{"formula": "the reaction NiCp(NO)* → Ni(NO)* + (Cp)* on Si-terminated NiSi2(111) precovered with 15.6 Ni per nm²", "case": "1.15 nm² cell", "xc": "harmonic transition-state theory on r2SCAN+rVV10//rev-vdW-DF2", "remark": "the same calculation in rev-vdW-DF2 missed its lab check on clean surfaces' barriers; the surface itself rearranges; may be too fast, as any rise to the separated fragments isn't counted", "log10 of the forward rate constant in s⁻¹ (200 °C)": 6.3, "log10 of the forward rate constant in s⁻¹ (300 °C)": 7.3, "log10 of the forward rate constant in s⁻¹ (400 °C)": 8.1, "log10 of the reaction probability per collision from the gas (300 °C)": 0.0}
{"formula": "GaCl2(H2O)–NHGa(OH)2(H2O) + H2O (aqueous Ga–N cleavage, GaN cluster model)", "case": "hydrolytic cleavage in neat water with 3 additional explicit waters", "xc": "B3LYP-D4/C-PCM", "remark": "this method missed its lab check; the metal has fewer neighbors than in many solids, so may react far more easily than its film; the metal may hold too few waters; ωB97M-V's barriers on metals are below measured ones; forms with a further bridge, which can be much lower, were left out", "Gibbs energy rise at 25 °C (between the two points that set ωB97M-V's barrier) [kJ/mol]": 42.9}
{"formula": "As DB (AsGaIn back-bonded) near Al2O3/In0.5Ga0.5As(001) with As termination", "case": "1.4 Å into the In0.5Ga0.5As from interface 2, the lower As-terminated (001) face of In0.5Ga0.5As against Al2O3, total charge 0, reaction: As-H + H2O → As-OH + H2", "xc": "HISS", "remark": "one path at one site in one model; an end point may not be fully relaxed; may include a change elsewhere in the stack; the path dips below its start; not checked against measurements", "reaction energy (final less initial state) [eV]": 1.44}
{"formula": "N on Si's site near the interface of SiO2 on Si(001)", "case": "8.9 Å into the Si from interface 1, at a site bonded to 4 Si", "xc": "DFT (r2SCAN)", "remark": "one site in one model; shallow levels aren't counted", "stable charge with the Fermi level at the VBM of Si [e]": 1, "stable charge with the Fermi level at the CBM of Si [e]": -1}
{"formula": "monoclinic ZrO2", "sg": "P21/c", "case": "Fe on Zr's site, charge -1, 5 unpaired electrons", "xc": "hybrid DFT (HSE06)", "on-site force constant of Fe (softest direction) [eV/Å²]": 10.3, "on-site force constant of Fe (intermediate direction) [eV/Å²]": 11.8, "on-site force constant of Fe (stiffest direction) [eV/Å²]": 13.1}
{"formula": "Ge3≡Ge• dangling bond near the GeO2/Ge(001) interface", "case": "0.9 Å into the Ge from interface 1, total charge 0, reaction: Ge-Cl + H2O → Ge-OH + HCl", "xc": "r2SCAN + harmonic transition-state theory", "remark": "one path at one site in one model; only H's modes are counted, with one too many at the saddle; no tunnelling; not checked against measurements", "kinetic isotope effect on the forward rate, hydrogen over deuterium (at 125 °C)": 2.9, "kinetic isotope effect on the forward rate, hydrogen over deuterium (at 400 °C)": 1.8}
{"formula": "Ru(0001) slab with an ordered (2×2) overlayer of O adatoms in threefold hcp positions (¼ monolayer)", "case": "C atom (bonded to 3 H and C, and to Ru of the surface) of intact adsorbed Mo(NtBu)2(NMe2)2, surface concentration Γ = 0.57 nm⁻²", "xc": "RPBE ΔSCF on r2SCAN+rVV10 geometries", "remark": "not checked against measurements", "core-level C 1s binding-energy shift (relative to C bonded to 3 H and C in gaseous Mo(NtBu)2(NMe2)2, after adding the adsorbate-free surface's work function) [eV]": -0.55}
{"formula": "H interstitial near the interface between HfO2 and In-terminated InAs(001)", "case": "7.1 Å into the InAs from interface 2, the lower cation-terminated (001) face of InAs against HfO2, bonded to 1 As at charge +1, bonded to 1 In at charge -1", "xc": "DFT (r2SCAN)", "remark": "one site in one model; shallow levels aren't counted; its depth differs with its charge", "stable charge across the gap of InAs [e]": 1}